Calculated properties

We ran r2SCAN+rVV10 on RbEr2Cu3Se5 (space group No. 63) (remark: 4f moments left out) and found that its net magnetic moment is 0.0 μB/atom.